[RPBE//r2SCAN+rVV10] Si(111) with one F on each top Si atom, etch step (*Si)SiF3 + H(g) → *Si• + SiHF3(g) (H• breaking the last Si-Si back bond; once the site has reacted with 2 F2), simulation cell with a 1.15 nm² cross-section parallel to the surface (remark: not checked against measurements; an adsorbed atom starts beneath the surface): adsorption energy before reaction (negative if bound) = 0.05 eV, reaction energy at infinite separation of both reactants and products = -2.98 eV, energy of reaction from the isolated reactants to the adsorbed products, without desorption = -2.74 eV, desorption energy (E_des) of the gas-phase product = -0.24 eV
[r2SCAN] wurtzite AlN with In on 8.33% of the cation sites, with the dopants filling whole columns along c, stress-free, Al44In4N48 cell (remark: the same calculation in r2SCAN+rVV10 missed its lab check): square of the thickness-mode electromechanical coupling factor kt = 5.8 %
[r2SCAN+rVV10] α-cristobalite SiO2(101) with 4.9 single silanols per nm², surface O atom (bonded to H and Si, and to Hf of the adsorbate; donating an H bond to O; level with the adsorbate-free surface's top heavy atom) beside intact adsorbed HfI4, coverage 0.61 per nm²: O–H bond length = 0.98 Å, O–Si bond length = 1.68 Å, length of the O-Hf bond to the adsorbed species = 2.28 Å, d(H···O) of the donated H-bond = 2.10 Å
[r2SCAN+rVV10 with spin–orbit coupling] Sb adsorbed on free-standing monolayer 1T-SnS₂ (remark: depends on the cell's size; a carrier spreads over the cell; such values missed their lab check): (1+/0) donor level above the valence band = 1.52 eV, (1+/0) donor level below the conduction band = 0.44 eV, (+1/0) charge transition level relative to the vacuum level = -5.59 eV
[ωB97X-D3(BJ)] gaseous BMeCl2⁺, doublet, cation of: dichloro(methyl)borane: E_ZPE = 1.114 eV, lowest normal-mode frequency (harmonic) = 118 cm^-1, highest harmonic vibrational frequency = 3264 cm^-1
[binary-encounter-Bethe (BEB) theory on Hartree-Fock orbitals with an ωB97M-V threshold] gaseous MoO2Cl2(SMe2), name: dichloro(dimethyl sulfide)dioxomolybdenum (remark: not checked against measurements; Hartree-Fock's electronic state may differ from DFT's): peak electron-impact total ionization cross section (TICS) = 20.5 Å², energy of the electron-impact ionisation cross-section maximum = 80 eV
[r2SCAN+rVV10//rev-vdW-DF2] the reaction CH2N* → HCN* + H* on Al/Sc-terminated Al3Sc(111) (remark: not checked against measurements): ΔrE for separately adsorbed species = 0.11 eV
[r2SCAN+rVV10//rev-vdW-DF2] the reaction SiBr3* → SiBr2* + Br* on Mo(111) (remark: the same calculation in rev-vdW-DF2 missed its lab check): ETS − EIS, with the adsorbed reactant as initial state = 0.19 eV
[r2SCAN+rVV10] one Sn atom on free-standing monolayer 1T-PtSe2 with one Pt vacancy, where it lands from below (remark: the atom pulls one of the sheet's from its place): q_Bader(Sn) = 0.78 e, local magnetic moment on the Sn atom from Hirshfeld partitioning = 0.16 Bohr magnetons, net spin moment = 2 Bohr magnetons, shortest Sn–Pt interatomic distance = 2.70 Å
[HISS] an interstitial N2 molecule in amorphous In-Ga oxide (In:Ga = 1:1), at a site beside a void where it rests at charge 0 as an N2 molecule, with N bonded to no metal, and N bonded to no metal, Fermi level at the conduction band minimum, against N2 gas (remark: a learned potential made the glass; not checked against measurements; without dispersion; one site in one model): defect formation energy E^f[X^q] for q = 0 = 1.44 eV
[B2GP-PLYP-D3(BJ)//ωB97X-D3(BJ)] gaseous CuCp(OH)⁺, triplet, cation of: (cyclopentadienyl)(hydroxo)copper (remark: the singlet is spin-contaminated, so the true gap is probably about twice this): ΔE(triplet → singlet) excluding zero-point energy = 0.14 eV
[HSE06 on r2SCAN+rVV10 geometries] P21/c ZrO₂ with 3.12% of the cations replaced by Ba, charge-balanced by O vacancies at 1.56% site concentration, polar-phase (001) in-plane lattice, ε∥ = -2%, this phase in its lowest-energy epitaxial orientation, single quasirandom Zr₃₁BaO₆₃ supercell (remark: not checked against measurements): calculated band gap (counting any defect levels) = 5.31 eV
[LAK on r2SCAN geometries] amorphous indium-gallium oxide (3:1 In:Ga), H atom (of a hydroxyl; nearest O at 0.972 and 2.16 Å; its O has Ga at 1.90 Å (which has 3 O), In at 2.09 Å (6 O)) at interstitial H (charge -1; as a hydroxyl; nearest metals Ga at 2.5 Å, In at 2.6 Å, In at 2.9 Å, Ga at 3.0 Å and In at 3.1 Å) (remark: such values missed their lab check, which had only other elements; a learned potential made the glass; metals trap two of the electrons, and in HSE06 such forms are almost never as stable as charge +1): C_Q(²H) = 0.277 MHz, asymmetry parameter of the nuclear quadrupole interaction = 0.06
[harmonic transition-state theory on RPBE//rev-vdW-DF2] reaction AlH3(N(CH3)3)* → AlH3* + N(CH3)3* on Al-terminated RuAl(100) precovered with 1.9 tmm per nm², 1.07 nm² cell, tmm: trimethylenemethane (remark: no saddle was found on the path; may be too fast, as any rise to the separated fragments isn't counted): log10 kf(200 °C) in s⁻¹ = 8.7, log10 kf(300 °C) in s⁻¹ = 9.8, log10 kf(400 °C) in s⁻¹ = 10.6, common logarithm of the reaction probability per surface collision from the gas phase at 300 °C, layer blocking not included = -0.2
[r2SCAN with HSE06 band edges + a hydrogenic model with r2SCAN's band mass] rhombohedral ZnInGaO₄ (indium gallium zinc oxide) (R3m, No. 160), Sn atom occupying an In lattice site (remark: the host's gap may be too narrow; this method missed its lab check): (1+/0) donor level above the valence band = 3.00 eV, (1+/0) donor level below the conduction band = 0.03 eV
[harmonic transition-state theory on RPBE//rev-vdW-DF2] CH₃C(O)C(CH)CH₂* dissociation to CH₂C(CH)C(CH₂)O* + H* at the (101̄1) surface of ruthenium: log10 kf(200 °C) in s⁻¹ = 7.1, log10 kf(300 °C) in s⁻¹ = 8.1, log10 kf(400 °C) in s⁻¹ = 8.8, 300 °C reverse rate constant per site at unit coverages, log10(k/s⁻¹) = 6.3